DFT results

compound, space group, case, method, remark, result
W3Mo2C2P3, P3m1, "Ta substituting for Mo (site 2 of 2), 16.7% Ta", PBEsol, -, DOS near E_F (about ±0.4 eV) 0.347 states/eV per atom
B4CoCr3FeMo, #6, -, PBEsol, -, DOS near E_F (about ±0.4 eV) 0.858 states/eV per atom; spin polarization around the Fermi energy -6.21 %; maximum site-projected spin moment 1.595 μ_B
AuCu3Sn4, #10, "V_Au^×, 32-atom host supercell", r2SCAN, -, DOS near E_F (about ±0.4 eV) 0.331 states/eV per atom
ordered W0.5Mo0.5Ge0.5Si1.5, #99, "V_Si^× (next to 1 Ge, 1 Mo, 4 Si and 4 W), 24-atom host supercell", PBE, -, DOS near E_F (about ±0.4 eV) 0.335 states/eV per atom
Nb3Au, Pm-3n, "Pt substituting for Au, 1 in 8", AM05, -, DOS near E_F (about ±0.4 eV) 1.133 states/eV per atom
C2NbTi, #166, "Mo_Ti, 1/7 substitution", r2SCAN, -, DOS near E_F (about ±0.4 eV) 0.320 states/eV per atom
Al3Zr4, #65, "Al_Zr^× (8-fold site), 28-atom host supercell", LDA, -, DOS near E_F (about ±0.4 eV) 0.609 states/eV per atom
Pd3Ni3GeSi2, P-6, -, PBE, -, DOS near E_F (about ±0.4 eV) 0.254 states/eV per atom
Mo3S8Ta, #187, "N_S (site 1 of 4), doped with 12.5% nitrogen", LDA, -, DOS near E_F (about ±0.4 eV) 0.076 states/eV per atom
B6Y, #221, "Hf_Y, 1/8 substitution", r2SCAN, -, DOS near E_F (about ±0.4 eV) 0.119 states/eV per atom
CGe2Si3, #156, "Sb_Si (next to 1 C), 1/12 substitution", LDA, -, DOS near E_F (about ±0.4 eV) 0.172 states/eV per atom
MoNbS2Se2, #187, "V_S^×, 24-atom host supercell", PBE+D3(BJ), doubtful, DOS near E_F (about ±0.4 eV) 0.308 states/eV per atom
Ag3AsS4, #215, "Ge_As, 1/4 substitution", LDA, doubtful, DOS near E_F (about ±0.4 eV) 0.236 states/eV per atom
aurostibite (AuSb2), -, -, PBEsol, -, DOS near E_F (about ±0.4 eV) 0.408 states/eV per atom
NbS4W, #187, "Sb_Nb, 1/4 substitution", r²SCAN+rVV10, -, DOS near E_F (about ±0.4 eV) 0.221 states/eV per atom
C3GeSn4, #160, -, r2SCAN, -, DOS near E_F (about ±0.4 eV) 0.130 states/eV per atom
Co2Ni3Si10, C2/m, -, LDA, -, DOS near E_F (about ±0.4 eV) 0.202 states/eV per atom
HfZrWN3, C2, -, PBE, -, DOS near E_F (about ±0.4 eV) 0.303 states/eV per atom
C3Ti2Zr, #164, "B_C (next to 3 Ti and 3 Zr), 1/12 substitution", LDA, -, DOS near E_F (about ±0.4 eV) 0.197 states/eV per atom
Co3Ni3P4, #25, "P_Co^× (site 2 of 2), 30-atom host supercell", r2SCAN, "doubtful: the average over energy may be far from the value at the Fermi level itself, and can even change the other way", DOS near E_F (about ±0.4 eV) 0.403 states/eV per atom
Ge2SiC, Pmn21, -, LAK, -, DOS near E_F (about ±0.4 eV) 0.225 states/eV per atom
AsPPd2Sr, #42, -, SCAN, -, DOS near E_F (about ±0.4 eV) 0.408 states/eV per atom
Ge2Sn, #156, "Si_Ge (next to 4 Sn), 1/16 substitution", r2SCAN, -, DOS near E_F (about ±0.4 eV) 0.053 states/eV per atom
Ni3Si, #123, with +2% equibiaxial strain applied parallel to (001), PBE, -, DOS near E_F (about ±0.4 eV) 0.530 states/eV per atom